First-principles data

| Formula | Space group | System | Theory | Remark | Equilibrium Ea for Ta-vacancy-assisted diffusion from the ground-state site, Ta-rich [eV] | Q (V_Ta mechanism, equilibrium, N-rich, from the most stable site) [eV] |
|---|---|---|---|---|---|---|
| tantalum(III) nitride | #189 | solute Ru atoms, rich limits set by the pure elements or spontaneous vacancies, ignoring other compounds | PBEsol on r2SCAN geometries | the same calculation in r2SCAN missed its lab check; may not be converged with the cell's size; this route is in doubt | 6.57 | 3.88 |